Calculated properties

| formula | case | functional | remark | result |
|---|---|---|---|---|
| a free-standing (100) film of 4 cation layers cut from monoclinic (P21/c) Hf0.5Zr0.5O2 | Hf and Zr in alternate planes, bare | r2SCAN+rVV10 | not checked against measurements | surface energy (mean of both faces) 2.05 J/m²; energy relative to the bulk monoclinic (P21/c) phase 879.6 meV per cation; magnitude of the difference between its faces' vacuum levels 0.00 eV |
| amorphous SiO2 with 4.1 OH per nm² | reaction OH* + iPrOH → OiPr* + H2O (iPrOH = isopropanol), 1.45 nm² cell | r2SCAN+rVV10 | one patch of a glass that a learned potential made; the slab has a lower form | Si-O distance at the transition state (a bond that the reaction forms) 1.79 Å; H-O distance at the transition state (a bond that the reaction forms, shorter of two) 1.20 Å; H-O distance at the transition state (a bond that the reaction forms, longer of two) 1.28 Å; O-H distance at the transition state (a bond that the reaction breaks, shorter of two) 1.16 Å; O-H distance at the transition state (a bond that the reaction breaks, longer of two) 1.20 Å; Si-O distance at the transition state (a bond that the reaction breaks) 1.81 Å |
| a-In–Ga–Zn–O with cation ratio In:Ga:Zn = 2:2:1 | O atom (bonded to 3 Ga; 3.01 Å from the defect) at interstitial H (charge +1; as a hydroxyl; nearest metals Ga at 2.4 Å, Ga at 2.4 Å, In at 2.9 Å, In at 3.1 Å and Ga at 3.1 Å) | r²SCAN | such values missed their lab check; a learned potential made the glass | quadrupole coupling C_Q of ¹⁷O 4.31 MHz; field-gradient asymmetry η 0.42 |
| amorphous InGaZnO4 | Zn atom (bonded to 4 O at 1.97 to 2.06 Å), defect-free, quenched sample 2 | r2SCAN with semicore states | such values missed their lab check; a learned potential made the glass | quadrupole coupling C_Q of ⁶⁷Zn -20.2 MHz |